HSE06 hybrid DFT run on MoRu6 (C2/m), (100) surface, 8.4 Å film finished: workfunction = 4.4 eV
r2SCAN meta-GGA run on hexagonal Nb₃Te₄ (P6₃/m, no. 176) finished: formation energy per atom = -0.6 eV/atom